DFT results

formula; symmetry; case; method; remark; formation energy [eV]
OTi₅; C2/c, monoclinic; neutral V_O, 36-atom host supercell, Ti-rich regime; DFT (PBEsol); -; 0.12
Ag₂K₂Se₄Ti; C222, orthorhombic; neutral Ti_Ag (site 2 of 2), 36 atoms per supercell, pure elements as reference; SevenNet-l3i5 (machine-learned potential); -; -1.21
Ga₆MgZr; P4/mmm, tetragonal; neutral V_Zr, 32 atoms per supercell, pure elements as reference; DFT (PBEsol); -; 2.44
Ga₆InN₇; R3, rhombohedral; neutral Nᵢ, 28 atoms per supercell, pure elements as reference; hybrid DFT (HSE06); doubtful: it includes the strain energy of another functional's geometry; 4.40
silicon arsenide (SiAs); -; neutral As_Si (site 2 of 3) in a sheet, 36-atom host supercell, As-rich regime; DFT (PBEsol); -; 1.10
Al₁₂Sr; I4/mmm, tetragonal; neutral V_Sr, 52-atom host supercell, Al-rich regime; hybrid DFT (HSE06); doubtful: it includes the strain energy of another functional's geometry; 1.79
La₄SbTe₇; P4̄m2, tetragonal; neutral V_Te (site 3 of 5), 24 atoms per supercell, pure elements as reference; SevenNet-0 (machine-learned potential); -; 0.47
AlFeRuTa; F4̄3m, cubic; neutral Al_Fe, 32 atoms per supercell, pure elements as reference; DFT (r2SCAN); -; 1.00
AsIn₄P₃; P3m1, trigonal; neutral Inᵢ, 32 atoms per supercell, pure elements as reference; DFT (r2SCAN); doubtful; 2.85
Co₅Ni₃Si₄; Pm, monoclinic; neutral V_Si (site 4 of 4), 24 atoms per supercell, pure elements as reference; DFT (PBEsol); -; 3.52
Cr₂GeMnS₆; R3, rhombohedral; neutral Cuᵢ, 30 atoms per supercell, pure elements as reference; DFT (LDA); doubtful: it includes the strain energy of another functional's geometry; -0.42
RbKSe5; Cm; neutral H interstitial, 28-atom cell, from the pure elements; DFT (r2SCAN); -; 0.65
AuCa₄Pd₂; R3̄m, rhombohedral; neutral V_Pd, 28 atoms per supercell, pure elements as reference; hybrid DFT (HSE06); doubtful: it includes the strain energy of another functional's geometry; 1.82
MgCd2Zn3Se6; P3m1; neutral Mg-on-Cd antisite (site 1 of 2), 36-atom cell, from the pure elements; DFT (PBEsol); -; -1.36
Ge₃La₂SnZn₄; P4̄m2, tetragonal; neutral V_Zn (site 3 of 3), 30 atoms per supercell, pure elements as reference; DFT (r2SCAN); -; -0.49
As₃B₅PSb; R3m, rhombohedral; neutral Liᵢ, 40 atoms per supercell, pure elements as reference; hybrid DFT (HSE06); doubtful: it includes the strain energy of another functional's geometry; 1.45
C₃Nb₃TaW₂; P3m1, trigonal; neutral W_Ta, 36 atoms per supercell, pure elements as reference; r2SCAN+SOC; doubtful: it includes the strain energy of another functional's geometry; 1.12
Y3PtAl3Ge2; P-62m; neutral Pt interstitial, 27-atom cell, from the pure elements; r2SCAN+rVV10; -; 1.90
LaLuCu2O2Se2; P4mm; neutral O vacancy, 32-atom cell, from the pure elements; TM; doubtful: it includes the strain energy of another functional's geometry; 6.28
defect chalcopyrite Al₂HgS₄; -; neutral V_S, 35 atoms per supercell, pure elements as reference; DFT (r2SCAN); -; 2.62
AuIn₃Zr₄; P4/mmm, tetragonal; neutral Au_In (site 1 of 2), 32 atoms per supercell, pure elements as reference; r2SCAN+SOC; -; -0.14
Hf₄S₄Se₆Ti; P3m1, trigonal; neutral V_Hf (site 4 of 4), 45 atoms per supercell, pure elements as reference; r2SCAN+D3(BJ); -; 8.28
Al₃Ga₄N₈Sc; Cm, monoclinic; neutral V_Al (site 1 of 3), 32 atoms per supercell, pure elements as reference; hybrid DFT (HSE06); doubtful: the cell, or its vacuum, may be too small for this result; 8.65
HfSi₆TiV₈; C2, monoclinic; neutral Vac_V, 32 atoms per supercell, pure elements as reference; DFT (r2SCAN); -; 2.83
Ga₅In₂Sb₇; R3m, rhombohedral; neutral V_In (site 2 of 2), 42 atoms per supercell, pure elements as reference; r2SCAN+D3(BJ)-ATM; doubtful: it includes the strain energy of another functional's geometry; 2.02
Ba₆S₈Zr; Fm3̄m, cubic; neutral V_Ba, 30 atoms per supercell, pure elements as reference; DFT (PBEsol); -; 7.06
Co₂NiPd; I4̄m2, tetragonal; neutral V_Co (site 2 of 2), 32 atoms per supercell, pure elements as reference; DFT (r2SCAN); -; 1.67
AlIn₂O₆V; R3, rhombohedral; neutral vanadium-on-In antisite (site 2 of 2), 40 atoms per supercell, pure elements as reference; hybrid DFT (HSE06); -; -2.72
Ta7Mo; Pmmm; neutral Ta vacancy (site 4 of 5), 32-atom cell, Mo-rich; SevenNet-l3i5 (machine-learned potential); -; 2.74
As₃Rb₂; Fmmm, orthorhombic; neutral V_Rb (10-fold site), 30-atom host supercell, As-rich regime; WC; doubtful: it includes the strain energy of another functional's geometry; 1.26
C₂HfN₂Ti₇; Pmm2, orthorhombic; neutral N_C (site 1 of 2), 36 atoms per supercell, pure elements as reference; DFT (r2SCAN); -; -2.04
Ta2FeB2; P4/mbm; neutral Fe vacancy, 30-atom cell, from the pure elements; DFT (PBEsol); -; 2.35